| Formula | Symmetry | System | Theory | Remark | Result |
|---|---|---|---|---|---|
| a-SiO2 with an OH site density of 4.1 sites/nm² | - | methanethiol adsorbed, simulation cell cross-section 1.45 nm² | transition-state theory on r2SCAN+rVV10 | not checked against measurements; one patch of a glass that a learned potential made; the slab has a lower form | Arrhenius activation energy of molecular desorption (250 °C) 0.56 eV; log10 of the prefactor of molecular desorption in s⁻¹ (250 °C) 15.5; log10 of the rate constant of molecular desorption in s⁻¹ (150 °C) 8.9; log10 of the rate constant of molecular desorption in s⁻¹ (250 °C) 10.2; log10 of the rate constant of molecular desorption in s⁻¹ (350 °C) 11.0; log10 of the rate constant of molecular desorption in s⁻¹ (450 °C) 11.6 |
| H-free amorphous silicon oxycarbide with 9 at.% C (Si42C10O64 model) | - | one Ar atom, most stable site in a single supercell, center 3.4 Å from the nearest unperturbed host atom, shortest guest–host distance d(Ar–O) = 3.41 Å | r2SCAN on r2SCAN+rVV10 geometries | not checked against measurements; the glass is a bond-switching model | solution energy (from the free gas, negative if bound) -0.09 eV |
| amorphous InGaZnO4 of low density (5.24 g/cm³) | - | O atom (bonded to 1 In, 1 Ga and 2 Zn; 3.19 Å from the defect) at an O vacancy (charge +2; the missing O was bonded to 1 In, 1 Ga and 1 Zn; nearest metals In at 2.5 Å, Zn at 2.7 Å, Ga at 2.8 Å, Zn at 3.0 Å and In at 3.1 Å) | LAK on r2SCAN geometries | such values missed their lab check; a learned potential made the glass; the sign means little, as η is near 1 | quadrupole coupling C_Q of ¹⁷O 1.46 MHz |
| aqueous [MoO2(C2H4NO2)(OH)(H2O)] | - | distorted octahedral, singlet, ligand bound by 1 amine N and 1 carboxyl O; ligand, in any protonation state: glycinate | ωB97M-V/SMD//B3LYP-D4 with no outer waters | - | intrinsic atomic orbital charge on Mo 1.86 e; intrinsic atomic orbital charge on the glycinate ligand -0.40 e; mean intrinsic atomic orbital charge per oxo ligand -0.60 e; intrinsic atomic orbital charge on the hydroxide ligand -0.38 e; intrinsic atomic orbital charge on the water ligand 0.11 e; intrinsic atomic orbital charge on the most positive H 0.430 e |
| (0001)-oriented α-Al2O3 with a hydroxylated surface (15.3 bridging OH sites/nm²) | - | ordered monolayer of the silanetriol C10H7F17O3Si (O-H* + R-Si(OH)3 → O-Si(OH)2R* + H2O, R = 1H,1H,2H,2H-perfluorodecyl), coverage 2.56 molecules nm⁻², 1 per surface cell | rev-vdW-DF2 | not checked against measurements; the silanes aren't cross-linked | reaction energy per molecule (from the uncoated surface and the gas, negative if favourable) -1.00 eV; reaction energy per area (from the uncoated surface and the gas, negative if favourable) -2.6 eV/nm² |
| 4H-silicon carbide | - | nitrogen–chlorine defect pair (N_C–Cl_C), 4H, q = +2, C site (4 × Si at 1.88–1.90 Å) | r2SCAN meta-GGA | such values missed their lab check | initial-state C 1s binding-energy shift from the perfect crystal (one atom 3.9 Å from the defect's centre) 1.02 eV; initial-state C 1s binding-energy shift from the perfect crystal (one atom 4.0 Å from the defect's centre) 1.01 eV; initial-state C 1s binding-energy shift from the perfect crystal (one atom 4.1 Å from the defect's centre, the lower in value of 2 sorts there) 0.60 eV; initial-state C 1s binding-energy shift from the perfect crystal (one atom 4.1 Å from the defect's centre, the higher in value of 2 sorts there) 1.01 eV |
| gaseous CH3CHCCCH2 | - | 10 Pa in a N2 background of 100 Pa | unimolecular rate theory on ωB97M-V//PBE0-D3(BJ) | this method missed its lab check on main-group rates; faster routes may be missing | log10 of an upper bound on the total one-step unimolecular decomposition rate in s⁻¹ (100 °C) -28.6; log10 of an upper bound on the total one-step unimolecular decomposition rate in s⁻¹ (200 °C) -19.0; log10 of an upper bound on the total one-step unimolecular decomposition rate in s⁻¹ (300 °C) -12.7; log10 of an upper bound on the total one-step unimolecular decomposition rate in s⁻¹ (400 °C) -8.1; temperature at which an upper bound on the total one-step unimolecular decomposition rate reaches 0.01 s⁻¹ 605 °C |
| Ir(111), with a quarter layer of O in fcc hollows (2×2) | - | C atom (bonded to H, C and N, and to O of the surface) of intact adsorbed pyrrole, coverage 0.98 per nm² | r2SCAN ΔSCF on r2SCAN+rVV10 geometries | not checked against measurements; a bond of the surface opens | core-level C 1s binding-energy shift (relative to C bonded to H, N and C in gaseous pyrrole, after adding the adsorbate-free surface's work function) 1.34 eV; initial-state part of the C 1s shift (relative to C bonded to H, N and C in gaseous pyrrole, after adding the adsorbate-free surface's work function) 3.58 eV; final-state (screening) part of the C 1s shift (relative to C bonded to H, N and C in gaseous pyrrole, after adding the adsorbate-free surface's work function) -2.24 eV |
| In(AsH3)(g) dissociating to In(g) and AsH3(g) | - | - | r2SCAN-D4//ωB97X-D3(BJ) | not checked against measurements | bond dissociation energy at 0 K 0.12 eV |
| vacuum-separated Hf0.5Zr0.5O2 (001) slab containing 6 cation layers and constructed from the monoclinic structure (space group P21/c) | - | Hf and Zr planes interleaved one by one, at the film's relaxed in-plane lattice constants, as-cut reference areas, both faces bare | LDA on r2SCAN+rVV10 geometries | not checked against measurements | energy of the crystal that it was cut from relative to the bulk monoclinic (P21/c) phase 0.3 meV per cation |
| clean (111) facet of Pt | - | HfCl4 adsorbed on a full inhibitor layer of acetylacetone (enol) (bound by Hacac → C5H7O2* + ½ H2; 2.4 per nm²), less one molecule per cell,, simulation cell cross-section 1.67 nm² | transition-state theory on optB88-vdW//r2SCAN+rVV10 | not checked against measurements; with estimated vibrations | Arrhenius activation energy of molecular desorption (250 °C) 1.71 eV; log10 of the rate constant of molecular desorption in s⁻¹ (150 °C) -3.3; log10 of the rate constant of molecular desorption in s⁻¹ (250 °C) 0.7; log10 of the rate constant of molecular desorption in s⁻¹ (350 °C) 3.3 |
| the reaction SiHSiH* → 2 SiH* on Ru(10-15) | - | - | optB88-vdW//rev-vdW-DF2 | not checked against measurements; an adsorbate has partly split | reaction energy (each species adsorbed separately) -0.13 eV |
| Fe + Ba system (two neutral atoms in free space) | - | lowest-lying state found, measured from the free-atom dissociation limit | scalar-relativistic r2SCAN | not checked against measurements | interaction energy (2.2 Å apart) -0.921 eV |
| the reaction MoO(CH3)Cl2* → MoOCl2* + CH3* on Mo(110) | - | - | RPBE//rev-vdW-DF2 | this method puts whole depositions too far uphill; a bond is so stretched that an adsorbate may be little more than its pieces | reaction energy (each species adsorbed separately) -0.31 eV |
| an N dangling bond (backed by two Si) near the interface of Si3N4 on the polar faces of Al0.25Ga0.75N | - | 1.8 Å into the amorphous Si3N4 from interface 2, the N face, (000-1), of Al0.25Ga0.75N against Si3N4, total charge 0, reaction: among the atoms of N• + H2, a step that breaks N-H and N-H and forms N-Si, N-H and Si-H | HSE06 hybrid DFT | one path at one site in one model; a more direct path may be much lower; the dangling bond's spin starts on another atom; more than one step, with one saddle converged; the products have a lower arrangement; not checked against measurements | reverse barrier 0.25 eV |
| W on Mo's site in free-standing monolayer 2H-MoTe2 | - | - | dielectric-dependent range-separated hybrid r2SCAN | - | most stable charge with Fermi level in mid gap 0.00 e; only stable charge 0.00 e |
| titanium nitride (TiN) | Fm-3m | Co substituting for Ti at the unstable stacking fault for 1/2[1-10] slip on (110) | r2SCAN meta-GGA | - | Bader charge of Co (on the site nearest the fault plane) 0.86 e; distance from Co to its nearest atom (on the site nearest the fault plane) 1.948 Å; Bader charge of Co (far from the fault) 0.97 e; distance from Co to its nearest atom (far from the fault) 2.15 Å; relaxation volume (far from the fault) -0.6 Å³ |
| Si–O bond cleavage in SiF3-OSiH3 (a cluster model of SiO2) by HF in aqueous solution | - | 3 additional explicit water molecules, 1 M etchant, associative mechanism | DLPNO-CCSD(T)/CBS//B3LYP-D4 plus ωB97M-V/SMD solvation | this method missed its lab check; the change with temperature is unreliable | log10 of the Eyring rate per bond in s⁻¹ (80 °C, 1 mol/L of etchant) 4.8 |
| wurtzite GaN | P63mc | vacancy of Ga next to interstitial H, charge -2, Cs symmetry | PBEsol at r2SCAN's lattice | - | bond length H-N (at the defect) 1.049 Å; distance H···N (to the nearest acceptor that the defect's H faces) 2.525 Å |
| amorphous 1:1:2 indium-gallium-zinc oxide | - | O atom (neighbours Ga at 1.84 Å (which has 4 O), Zn at 1.94 Å (4 O), In at 2.06 Å (5 O); 2.62 Å from the defect) at an O vacancy (charge +1; the missing O was bonded to 1 In, 1 Ga and 2 Zn; nearest metals Zn at 2.2 Å, Ga at 2.3 Å, In at 2.5 Å, Zn at 2.7 Å and Zn at 2.9 Å) | LAK on r2SCAN geometries | a learned potential made the glass; this form is never the stable one in HSE06 | net s spin on the atom (in its PAW sphere) 0.008 electrons; net p spin on the atom (in its PAW sphere) 0.047 electrons |
| one-layer-thick 2D MoS2 | - | one impact of a neutral 25 eV Ar atom, incident along the normal, aimed at a point 0.1 Å from the highest Mo atom, on a line that passes 1.77 Å from S at the top and 1.80 Å from S at the top, slab at 0 K, depths below the host's highest atom, negative above it | r2SCAN molecular dynamics | one trajectory, not a mean | gain in potential energy (at 164.4 fs) 10.83 eV; gain in potential energy (at 374.3 fs) 12.62 eV |
| *CH3I → *CH3 + *I on Al3Ti(110) (Al-terminated) | - | - | RPBE//rev-vdW-DF2 | not checked against measurements | reaction energy (each species adsorbed separately) -1.23 eV |
| amorphous 1:3:2 indium-gallium-zinc oxide | - | Zn atom (bonded to 4 O; 2.52 Å from the defect) at interstitial H (charge +1; as a hydroxyl; nearest metals Zn at 2.4 Å, Zn at 2.5 Å, Ga at 2.6 Å, Zn at 2.7 Å and In at 2.7 Å) | LAK on r2SCAN geometries | such values missed their lab check; a learned potential made the glass | quadrupole coupling C_Q of ⁶⁷Zn 24.2 MHz |
| bare Cu(111) | - | O atom (bonded to H and C) of intact adsorbed acetic acid, coverage 1.14 per nm² | RPBE ΔSCF on r2SCAN+rVV10 geometries | not checked against measurements | core-level O 1s binding-energy shift (relative to O bonded to H and C in gaseous AcOH, after adding the adsorbate-free surface's work function) -1.96 eV |
| clean (110) facet of W | - | reaction MoO2Cl2 → MoO2Cl* + Cl* at a full inhibitor layer of bis(dimethylamino)dimethylsilane (bound by SiMe2(NMe2)2 → SiC4H12N* + C2H6N*; 1.3 per nm²), simulation cell cross-section 1.48 nm² | rev-vdW-DF2//r2SCAN+rVV10 | not checked against measurements; other bonds change too | reaction energy (from the separated reactants to the adsorbed products) -3.83 eV |
| hydroxylated (-111) surface of monoclinic HfO2 with 2.3 terminal and 2.3 bridging OH groups per nm² | - | C atom (bonded to 4 C) of intact adsorbed tBuCOOH, at a coverage of 0.76/nm² | HSE06 ΔSCF on r2SCAN+rVV10 geometries | its lab check passed, but had no case like this; at best metastable, as a reacted form is lower | core-level C 1s binding energy (from the vacuum level of the adsorbate-free surface, calibrated to one measured line) 290.82 eV |
| adsorbate layer of CH3CH(CH2)CH3 on Al3Ta(110) with Al termination | - | cell cross-section 1.4 nm^2 | optB88-vdW//rev-vdW-DF2 | not checked against measurements | mean formation energy per adsorbate (0.7 per nm², against CH4(g) and H2(g)) 2.02 eV; mean formation energy per adsorbate (1.4 per nm², against CH4(g) and H2(g)) 1.95 eV; mean formation energy per adsorbate (2.2 per nm², against CH4(g) and H2(g)) 1.98 eV; mean formation energy per adsorbate (2.9 per nm², against CH4(g) and H2(g)) 1.96 eV; mean formation energy per adsorbate (3.6 per nm², against CH4(g) and H2(g)) 1.97 eV; mean formation energy per adsorbate (4.3 per nm², against CH4(g) and H2(g)) 2.02 eV |
| dissociative electron capture by SnH(NH2)2 in the gas phase giving SnH(NH2) + NH2⁻ | - | - | r2SCAN-D4//ωB97X-D3(BJ) | not checked against measurements | thermochemical threshold energy at 0 K 1.07 eV |
| isolated Ag adatom on graphene | - | - | r2SCAN+rVV10 | - | distance to the nearest C atom (at the easiest hop's saddle) 2.87 Å; height above the clean surface's outermost atom (at the easiest hop's saddle) 2.81 Å; Bader charge (at the easiest hop's saddle) 0.02 e; magnitude of its Hirshfeld spin moment (at the easiest hop's saddle) 0.86 μB |
| beta-silicon nitride | - | interstitial carbon atom, charge +3, spin 1/2, about Cs symmetry, nucleus: N with 1 C at 1.41 Å and 2 Si at 1.73 Å, 1.41 Å from the atom with the most spin | HSE06 hybrid DFT | - | principal ¹⁴N hyperfine value (smallest in size) 9.10 MHz; principal ¹⁴N hyperfine value (middle in size) 9.33 MHz; principal ¹⁴N hyperfine value (largest in size) 32.3 MHz; core-polarization part of the isotropic ¹⁴N hyperfine coupling -6.65 MHz |
| near-interface H interstitial in the m-HfO2(001)/a-SiO2 stack | - | 1.6 Å into the amorphous SiO2 from interface 1, bonded to 1 O at charge +1, bonded to 1 Si at charge -1, Fermi level at the VBM of monoclinic HfO2, against H2 molecules | r2SCAN meta-GGA | one site in one model; includes a wider rearrangement of the stack; not checked against measurements | formation energy (charge -1) 3.74 eV |
| transition state in the aqueous cleavage of the Si-O bond of Si(CH3)3-OSiH3 (a cluster model of a low-k organosilicate) by HF with H3O⁺ | - | 3 further explicit waters, etchant at 1 mol/L, its parts already together, direct path with no adduct; at this point: Si-F forms, Si-O breaks and 3 H transfers | ωB97M-V/SMD//B3LYP-D4 | - | Si-O Wiberg bond order (bond to the leaving group) 0.42; intrinsic atomic orbital charge on the central Si 1.53 e; intrinsic atomic orbital charge on the leaving O -0.85 e; Si-F Wiberg bond order (forming bond) 0.20 |